Crystal, Symmetry, Functional, Remark, Transverse sound velocity vt of the polycrystalline aggregate [km/s], θD from elastic constants [K]
Sr4PdAu3Zn4, Pm, PET-OMat-S (machine-learned potential), -, 1.519, 175.8
Ba4ZnCdAs2Sb2, Cm, PET-OMat-S (machine-learned potential), -, 1.827, 184.4
monoclinic ordered Cd0.75Zn0.25Te0.5Se0.5, "C2, monoclinic", vdW-DF-cx, -, 1.553, 167.4
cubic ordered Mg0.5Zn0.5Sc2Se4, "F-43m, cubic", PET-MAD-S 1.6 (machine-learned potential), -, 2.506, 287.8
orthorhombic RuPN, "Pmn2_1, orthorhombic", MACE-MPA-0 (machine-learned potential), -, 2.393, 351.9
Ga5PNAs2Sb, Cm, PET-OMAD-S (machine-learned potential), -, 2.716, 329.8
Ba3Sr3S2Te2Se2, P2/m, r2SCAN, -, 2.301, 232.0
orthorhombic CdZn2STe2, "Imm2, orthorhombic", PBEsol, -, 1.977, 220.6
orthorhombic ordered Mo0.5W0.5Co2Ni, "Cmmm, orthorhombic", r2SCAN, -, 3.356, 496.2
orthorhombic BaSr2Ag12, "Fmmm, orthorhombic", MACE-MPA-0 (machine-learned potential), -, 1.146, 132.2
orthorhombic Sc5Sb2As2S, "Imm2, orthorhombic", MACE-MPA-0 (machine-learned potential), -, 3.094, 363.6
orthorhombic Pd11PtAl4, "Amm2, orthorhombic", EAM (force field), doubtful, 2.136, 289.8